First-principles data

Calculations on a near-interface O vacancy at SiO2 on fully relaxed Si0.75Ge0.25(001) (3.1 Å into the amorphous SiO2 from interface 1, at a site bonded to 2 Si) with HSE (remark: one site in one model; one charge is only metastable; not converged with the cell's size; this method missed its lab check; includes rebonding) yield a mass-weighted displacement ΔQ between the charge states (+2/0) of 14.7 amu^½ Å. Calculations on an Al atom (in C4H10AlO; bonded to O and C, and to Ge of the surface) of reacted AlMe2(OiPr) (split into C4H10AlO (on Ge and Si) and CH3 (on Si)) on uncovered (100) face of Si0.5Ge0.5, reconstructed into asymmetric dimers with primitive (2×2) periodicity (coverage 0.82 per nm²) with r²SCAN on r²SCAN+rVV10 geometries (remark: one random arrangement of the alloy; other products may be lower) yield a Bader charge of Al (ground state) of 2.14 e, a Bader charge of Al (with the core hole, counting its charge) of 1.44 e and an adsorbate's gain of Bader electrons with the core hole (which overstates the charge transfer) of 1.32. Calculations on La on Hf's site next to Ta on Hf's site in monoclinic HfO2 (P21/c) (charge +1, spin 1/2, about C1 symmetry, nucleus: Hf with 7 O at 2.03 to 2.28 Å, 3.89 Å from the atom with the most spin) with DD-PBE0 on HSE06 geometries (remark: the isotropic part lacks core polarization) yield an isotropic ¹⁷⁷Hf hyperfine coupling a of 2.66 MHz and an axial ¹⁷⁷Hf hyperfine coupling b (A∥ = a + 2b) of 2.91 MHz. With harmonic transition-state theory on rev-vdW-DF2, we obtain for the surface step Ru(CH3)F4* + H* → RuF4* + CH4* on the Al/Ru-terminated (110) face of RuAl (remark: this method missed its lab check on barriers; the barrier may be far too high, as the top wasn't joined to the reactant; no saddle, as the path falls straight to the products) a log10 of the forward rate constant in s⁻¹ (200 °C, per site at unit coverages) of -0.1, a log10 of the forward rate constant in s⁻¹ (300 °C, per site at unit coverages) of 2.3, a log10 of the forward rate constant in s⁻¹ (400 °C, per site at unit coverages) of 4.0 and a log10 of the backward rate constant in s⁻¹ (300 °C, per site at unit coverages) of -1.2. With PBEsol on r²SCAN+rVV10 geometries, we obtain for a shorted capacitor of polar (Pca21) Hf0.5Zr0.5O2 (111) between Rh(111) electrodes (6 cation planes thick, ordered alloy, fcc Rh strained to fit the film, abrupt single-domain model, polarization counted from cubic fluorite, with 1/2 O removed for each outermost cation at its top interface, polarized away from the top interface) (remark: the same calculation in HSE06 missed its lab check) an electron barrier (interface that the polarization points away from) of 1.53 eV, an electron barrier (interface that the polarization points toward) of 1.86 eV, a hole barrier (interface that the polarization points away from) of 2.47 eV and a hole barrier (interface that the polarization points toward) of 2.15 eV. With DD-r²SCAN + one-dimensional multiphonon theory with HSE06 coupling, we obtain for Al_As in zinc-blende AlAs (F-43m, #216) (net spin 2 μB at charge 0 and 1 μB at charge -1) (remark: from an extrapolated curve; other routes probably dominate; such values missed their lab check badly, and real capture can be far faster) a direct multiphonon capture cross-section at 300 K (electron capture at charge 0) of 2.2e-22 cm² and a direct multiphonon capture cross-section at 300 K (hole capture at charge -1) of 7.8e-23 cm². Calculations on an O atom (bonded to 3 Ga; 3.36 Å from the defect) at an O vacancy holding one H (charge +1; as H on metal; the missing O was bonded to 3 In and 1 Ga; nearest metals Ga at 1.9 Å, In at 2.1 Å, In at 2.3 Å, In at 2.7 Å and In at 3.6 Å) in amorphous In-Ga oxide (In:Ga = 1:2) with HSE06 on r²SCAN geometries (remark: such values missed their lab check; a learned potential made the glass) yield a quadrupole coupling C_Q of ¹⁷O of 4.94 MHz. Calculations on the (Zr_La–H_i) defect complex in A-type La2O3 (in its lowest form at each charge) with HSE (remark: not checked against measurements) yield a change in formation energy at a hydrostatic volume change of -1.5% (charge +2, Fermi level at the valence band top) of 39 meV, a change in formation energy at a hydrostatic volume change of +1.5% (charge +2, Fermi level at the valence band top) of -48 meV, a change in formation energy at -2% biaxial strain in the (001) plane (charge +2, Fermi level at the valence band top) of -70 meV, a change in formation energy at +2% biaxial strain in the (001) plane (charge +2, Fermi level at the valence band top) of 207 meV, a change in formation energy at -1% strain under uniaxial stress along [100] in the most favourable orientation (charge +2, Fermi level at the valence band top) of 38 meV and a change in formation energy at +1% strain under uniaxial stress along [100] in the most favourable orientation (charge +2, Fermi level at the valence band top) of 3 meV. With HSE06 ΔSCF on r²SCAN+rVV10 geometries, we obtain for a C atom (in C4H8O; bonded to 2 H and 2 C; one of 2 alike) of reacted butanal (inserted into a surface Si-N bond) on amorphous Si3N4 slab terminated by NH2 (4.3 nm⁻²) and NH (4.3 nm⁻²) (coverage 0.86 per nm²) (remark: not checked against measurements; one small patch, and a learned potential made the glass; the surface is metastable, as it has a lower form; other products may be lower) a core-level C 1s binding-energy shift (relative to C bonded to 2 H and 2 C in gaseous butanal, a mean over 2 such atoms) of -1.93 eV. With RPBE, we obtain for a Si dangling-bond trap with three C back-bonds near the nitridated SiO2/4H-SiC interface on the polar faces (0.7 Å into the 4H-SiC from interface 1, the Si face, (0001), of 4H-SiC against nitrided SiO2, total charge 0, reaction: Si-H → H in one of that atom's back bonds) (remark: one path at one site in one model; the same calculation in HSE06 missed its lab check) a forward barrier of 3.21 eV, a reverse barrier of 0.10 eV and a reaction energy (final less initial state) of 3.10 eV. Calculations on a lone Zr ad-atom on Al(100) with RPBE (remark: the same calculation in r2SCAN+rVV10 missed its lab check on barriers) yield a hopping diffusion barrier in the easiest direction of 0.642 eV and a barrier for exchange with a surface atom of 0.180 eV. With r²SCAN, we obtain for S bound to the Ti vacancy in TiAl3 (I4/mmm, #139) (remark: not checked against measurements) a log10 of the vacancies per host atom needed to trap half of the S (100 °C) of -36.7, a log10 of the vacancies per host atom needed to trap half of the S (400 °C) of -21.0 and a log10 of the vacancies per host atom needed to trap half of the S (800 °C) of -13.7.